DFT results

Task: estimate the GGA-PBE result for CuO4Zn3 [Pm].
Answer: mean bond length between the Cu site and its 4 nearest neighbours 2.001 Å